Simulation summary

Calculations on the (110) face of chalcopyrite CGSe (4.0 Å thick film) with HSE06+D3(BJ) yield an E_vac − E_CBM of 3.47 eV. In the lab, CuGaSe2 (I-42d) shows an electron affinity of 4 eV.
Calculations on the (110) face of Li2ClBr [P4/mmm] (21.4 Å thick film) with PBE yield an E_vac − E_CBM of 1.51 eV.
Calculations on a sheet of chloromagnesite (anhydrous magnesium chloride) (thickness 1 layer) with LDA yield an E_vac − E_CBM of 2.96 eV.
Calculations on a sheet of MoSeTe [P-3m1] (2L) with HSE06@PBE yield an E_vac − E_CBM of 4.05 eV.
With rSCAN, we obtain for a sheet of SnGeSe2 (remark: doubtful) an E_vac − E_CBM of 3.60 eV.
Calculations on the (001) face of aluminum orthotantalate [C2/m] (18.6 Å thick film) with WC yield an E_vac − E_CBM of 3.14 eV.
With HSE06, we obtain for a sheet of Pt3TeSe5 (remark: doubtful) an E_vac − E_CBM of 3.89 eV.
With HSE06@PBE, we obtain for the (11-20) face of w-boron nitride [P63mc] (7.6 Å thick film) an E_vac − E_CBM of 2.07 eV. Experimentally, BN (cubic, F-43m) has an electron affinity of -0.3 eV.
With PBE, we obtain for the (010) surface of YSc2N3 [Immm] (6.9 Å film) an E_vac − E_CBM of 3.12 eV.
Calculations on the (11-20) surface of Zn2SeTe [P3m1] (4.1 Å film) with HSE06 yield an E_vac − E_CBM of 2.69 eV.
With PBEsol, we obtain for the (010) face of YSc3InN5 [Imm2] (9.2 Å thick film) an E_vac − E_CBM of 3.08 eV.
Calculations on the (110) face of SnSiGe2 [I-42d] (H-passivated thin film, t = 4.1 Å) with PBEsol yield an E_vac − E_CBM of 3.09 eV.